First-principles data

Mo [Im$\bar{3}$m], cleavage through a sheet of Fe on Mo sites in the (100) plane, Γ_Fe = 2.52 nm⁻² (1 per 4 primitive 2D cells), cell charge q = 0, cut between atomic planes spaced by 1.58 Å, post-cleavage state with Fe on the geometry-optimized surface
functional: r2SCAN
remark: not fully relaxed; r2SCAN probably overstates the clean faces' magnetism
electron work function (of the face with Fe): 3.7 eV

MoSi$_{2}$ [I4/mmm], cleavage through a sheet of interstitial C in the (001) plane, C11b structure with 2.44 C atoms per nm² (equivalently 1 per 4 2D primitive cells), neutral cell, separation between planes 1.33 Å apart, both faces terminated by Si, relaxed fracture surface with C on it
functional: r2SCAN
electron work function (of the face with C): 4.5 eV

Co [P6$_{3}$/mmc], (40$\bar{4}$3)-oriented surface, non-reconstructed, misoriented from (10$\bar{1}$1), terraces capped by a narrowly spaced plane pair, second most energetically favorable edge termination at the PBEsol level, its lowest-coordination site being Co with 6 nearest neighbors
functional: PBEsol
remark: not checked against measurements
electron work function: 4.8 eV
experiment: Co (hcp, P63/mmc): work function 5 eV

WC [P$\bar{6}$m2], (01$\bar{1}$2)-oriented surface, stepped WC-type slab, thickness 16.1 Å, lateral cell 5.79 × 5.82 Å
functional: r2SCAN
remark: r2SCAN probably overstates the clean faces' magnetism
electron work function (the lower of its 2 distinct values): 4.3 eV
electron work function (the higher of its 2 distinct values): 5.0 eV

SiC [F-43m], (100) surface, 19.6 Å slab, relaxed in the 1×1 cell, cut between atomic planes 1.09 Å apart, with Si outermost on one side and C on the other
functional: r2SCAN
remark: may depend on the slab's thickness
electron work function (on the side cut with Si outermost): 5.6 eV
electron work function (on the side cut with C outermost): 5.7 eV